First-principles data

Task: estimate the HSE06 result for the point defect Ti(i) in indium antimonide (InSb).
Answer: shortest Ti–Sb bond length, q = +2 2.84 angstrom